Calculated properties

hydroxylated m-ZrO₂(001) with 7.5 bridging OH/nm², band of the Hf-Cl stretch of Cl bonded to Hf (2 modes per cell) at the reacting site after the step O-H* + HfCl4 → O-HfCl3* + HCl, in-plane cell area of 1.1 nm² by rev-vdW-DF2 (remark: not checked against measurements; the product may have lower forms; less sure, as it couples to atoms that were held) => IR intensity per cell from the dynamic dipole normal to the surface 23 km/mol
reaction Ru(hfac)2(CO)2(g) + SiH(CH3)3(g) → Ru(s) + SiH3OC(CF3)(CHC(CF3)(O))(g) + Hhfac(g) + 3/2 C2H4(g) + 2 CO(g), Hhfac: hexafluoroacetylacetone (enol), hfac: hexafluoroacetylacetonate by RPBE//rev-vdW-DF2 (remark: this method missed its lab check, putting depositions too far uphill) => electronic energy change of the reaction, ΔE 4.01 eV, ΔG at 200 °C with each gas at 1 bar 0.91 eV, ΔG at 300 °C with each gas at 1 bar 0.33 eV, ΔG at 400 °C with each gas at 1 bar -0.24 eV
GB diffusion of S in the Σ5 (210)[001] symmetric tilt GB of fcc Ir by DFT (r2SCAN) (remark: this method missed its lab check) => energy of substitutional S relative to the lowest-energy S configuration there 0.00 eV, energy of the S_Ir–v_Ir pair above the most favourable S configuration there 0.59 eV, E(S interstitial or interstitialcy) − E(most stable S state there) 0.47 eV
low quartz (SiO₂), P_Si-B_Si pair, total spin moment of 1 μB in the -1 charge state and 0 μB in the -2 charge state, with a metastable structure in the -2 charge state by HISS + one-dimensional multiphonon theory with HSE06 coupling (remark: one charge is never the lowest (negative U); the pair isn't bound at some charges; the repulsion is overstated; such values missed their lab check badly, and real capture can be far faster) => σ_n (direct multiphonon, 300 K, q = -1) 1.5e-19 cm²
Si₄O₅N₂/Si(001), Si dangling bond (backed by three Si, a model of the Pb1 centre) with added SH (charge 0; 0.4 Å into the Si from the interface; nearest its centre are S at 0.8 Å, H at 1.2 Å and Si at 1.5 Å) in a stack by PBEsol on HSE06 geometries (remark: atoms' shifts narrowly missed their lab check; one small model of the interface) => defect-induced O 1s core-level binding-energy shift without final-state effects, for an individual atom 3.2 Å from the defect centre -0.02 eV, defect-induced Si 2p core-level binding-energy shift without final-state effects, for an individual atom 3.3 Å from the defect centre 0.11 eV, defect-induced initial-state O 1s binding-energy shift averaged over 2 atoms 3.4 Å from the defect center -0.05 eV, defect-induced Si 2p core-level binding-energy shift without final-state effects, for an individual atom 3.4 Å from the defect centre 0.05 eV, defect-induced O 1s core-level binding-energy shift without final-state effects, for an individual atom 3.5 Å from the defect centre 0.13 eV, defect-induced O 1s core-level binding-energy shift without final-state effects, for an individual atom 3.7 Å from the defect centre -0.01 eV
In₃AlAs₄ (P4̄3m), Bi_In center, alloy with an ordered atomic arrangement by hybrid DFT (HSE06) => luminescence band width at 300 K for capture of a hole by the defect with charge 0 0.20 eV
(0001) face of beta-Si₃N₄ carrying 6.0 NH₂ sites and 6.0 NH sites per nm², band of the Si-N stretch of NH bonded to Hf and Si (one mode per cell) at the reacting site after the step N-H* + Hf(MeCp)2Me(OMe) → N-Hf(MeCp)2(OMe)* + CH4, in-plane cell area of 1.5 nm² by DFT-PBEsol (remark: not checked against measurements; the product may have lower forms) => IR intensity per cell from the dynamic dipole normal to the surface 160 km/mol
Mo (Im3̄m), random substitution of molybdenum by ruthenium, concentration of 12.0 per 100 host sites by DFT-PBEsol => density 10.7 g/cc, volume change relative to the perfect crystal with the same number of lattice sites (uncertainty at least 0.5 percentage points) -1.3 %
extra S atom at the dangling bond of a C atom bound to three Si atoms near the interface of SiO₂ on the (0001) and (000-1) faces of 4H-SiC, 0.9 Å into the 4H-SiC from its (0001̄) carbon-face interface with SiO₂ (interface 2) by DFT (r2SCAN) (remark: one site in one model; the site was built around H, so may be tight; a lower structure may be missing; its depth differs with its charge; not checked against measurements) => S binding energy at fixed charge state q = 0 (free-atom reference, positive = bound) 2.54 eV, binding energy with respect to free atomic sulfur (positive when bound) for E_F at the valence band edge of 4H-SiC 2.84 eV, E_b vs. free S atom (E_F = E_v + E_g/2 in 4H-SiC, > 0 if bound) 2.54 eV
AlH₂(CH₃)* → AlH(CH₃)* + H*, Al/Cu-terminated θ-CuAl₂(101) by harmonic transition-state theory on rev-vdW-DF2 (remark: this method missed its lab check on barriers) => log10(k_1/s⁻¹), forward step, T = 200 °C 11.3, log10(k_1/s⁻¹), forward step, T = 300 °C 11.6, log10(k_1/s⁻¹), forward step, T = 400 °C 11.8, lg(k_rev/s⁻¹) at 300 °C, site-normalised, unit coverages 10.1, log10 of the reactive uptake coefficient per gas-surface collision at T = 300 °C 0.0
bare wurtzite ZnO(10-10), N atom (in C6H18N3Sn; bonded to 2 C and Sn) of the adsorbed product of the step Sn(NMe2)4 → Sn(NMe2)3* + NMe2*, coverage 0.75 per nm² by HSE06 ΔSCF on r2SCAN+rVV10 geometries (remark: not checked against measurements; the product may have lower forms) => XPS chemical shift of N 1s relative to nitrogen bonded to 2 C and Sn in gaseous tetrakis(dimethylamino)tin 0.05 eV
W (Pm3̄n), Zn solute by DFT (r2SCAN) (remark: this method missed its lab check on differences between solutes) => Q_vac (equilibrium, from the most stable site) 6.61 eV